Computed values

- H4NF (space group P63mc): revPBE+D3(BJ) mean electron effective mass 0.60 m_e
- YScAlN3 (space group Imm2): DFT (r2SCAN) (remark: doubtful) mean electron effective mass 0.32 m_e
- monoclinic HfO2 (space group P21/c), -3% biaxial strain in the (100) plane: DFT (PBE) (remark: doubtful) mean electron effective mass 1.76 m_e
- RbO₄I (space group No. 216): DFT (PBE) mean electron effective mass 0.64 m_e
- ZrSnSi2O8 (space group Pm): DFT (PBEsol) mean electron effective mass 0.71 m_e
- La2O2Se (space group P-3m1), -1% uniaxial strain along [0001]: TPSS mean electron effective mass 0.87 m_e
- Sn₃GeSi₂N₈ (space group No. 6): DFT (PBE) mean electron effective mass 0.23 m_e
- Al2Se3 (space group R3): PBEsol+D3(BJ) mean electron effective mass 0.18 m_e
- silver plumbite (space group No. 15), (001) plane strained biaxially by +3%, remaining dimensions unchanged: vdW-DF-cx (remark: doubtful: the k-points may have missed a band edge, or a crossing of bands) mean electron effective mass 0.54 m_e
- SnZrHf₂O₈ (space group No. 38): TPSS mean electron effective mass 0.60 m_e
- Cd₄SeTe₃ (space group No. 156): r2SCAN+rVV10 mean electron effective mass 0.09 m_e
- Al₄InP₃As₂ (space group No. 160), biaxially strained by +0.8% in the (0001) plane: DFT (PBE) mean electron effective mass 0.35 m_e
- Mg₄As₂BrCl (space group No. 10): DFT (PBE) (remark: doubtful) mean electron effective mass 0.29 m_e
- ZnCdTe₂ (space group No. 115), biaxially strained by +2.4% in the (110) plane: DFT (r2SCAN) mean electron effective mass 0.10 m_e
- Hf₂N₂O (space group No. 8), +4.5% shear deformation between [010] and [100]: DFT (PBEsol) mean electron effective mass 1.14 m_e
- Ge4S3Se5 (space group C2), +1% biaxial strain in the (001) plane: DFT (r2SCAN) mean electron effective mass 0.95 m_e
- Zn₂Mg₃O₅ (space group No. 12), biaxially strained by +0.8% in the (001) plane: DFT (PBE) mean electron effective mass 0.27 m_e
- 15R-carborundum, (0001) plane strained biaxially by +1%, remaining dimensions unchanged: mBJ mean electron effective mass 0.38 m_e; vs observed: unstrained SiC (15R, R3m): electron mass 1 m_e
- PbBr2 (space group R-3m): rev-vdW-DF2 mean electron effective mass 0.43 m_e
- VNbTa₂O₁₀ (space group No. 6), biaxially strained by -1% in the (100) plane: DFT (PBE) mean electron effective mass 2.09 m_e
- LuAgS₂ (space group No. 166): revTPSS mean electron effective mass 0.52 m_e
- MgCd2SeTe2 (space group Cm): DFT (PBE) mean electron effective mass 0.08 m_e
- Sr₄SSe₃ (space group No. 166), -1% axial strain in the [112̄0] direction: DFT (PBE) (remark: doubtful) mean electron effective mass 0.40 m_e
- Ti₂ZrBa₃O₉ (space group No. 25), under 5 GPa pressure: DFT (PBEsol) mean electron effective mass 0.74 m_e